DFT results

At the r2SCAN+rVV10 with HSE06 band edges level, Li on Cd's site in MgCd4Se5 in I-4 shows an unpaired electron count at charge +1 of 0.00, an unpaired electron count at charge 0 of 1 and an unpaired electron count at charge -1 of 0.00. According to r²SCAN, Sc₅MgCo₄(001) surface in P4/mmm (top layer Sc, then Co and, on the other side, top layer Mg, then Sc) has a surface energy γ̄ (mean of top and bottom surfaces) of 0.95 J/m² and an isotropic part of the mean tensile surface stress of 0.5 N/m. At the r²SCAN level, Sc₃ZnO(110) surface in Pm3̄m (top layer a half layer of Sc, then ScZnO) shows a scalar surface stress ½ Tr f (positive if tensile) of 2.0 N/m. According to HSE06, Mg on the Al site (MgAl) in Al₂Si₂O₇ in C2/c (remark: further charges may be stable) has a trap level Et − Ev (0/-1) of 1.25 eV and a trap depth Ec − Et (0/-1) of 5.94 eV. According to r²SCAN, a N–Be defect pair (NC–BeSi) in 4H-carborundum in P6₃mc has a trap level Et − Ev (0/-1) of 0.21 eV. According to r2SCAN+rVV10 with HSE06 band edges, a vacancy on the Cu sublattice (VCu) in emplectite (BiCuS₂) (Δμ at the growth limit of lowest defect ΔHf) has an E_f(q = 0, EF = E_VBM) of 1.21 eV and an E_f(q = -1, EF = E_VBM) of 1.26 eV. At the r2SCAN+rVV10 with HSE06 band edges level, H at an interstitial site (Hᵢ) in Sr₂GaSiP in P2₁/m shows a trap level Et − Ev (+1/-1) of 0.30 eV and a trap depth Ec − Et (+1/-1) of 0.14 eV. According to r2SCAN+U, the (001) facet of mawbyite (PbFe₂(AsO₄)₂(OH)₂) (top layer a half layer of PbO₂, then As) has a site-projected magnetic moment of the outermost Fe atoms of 4.00 μB.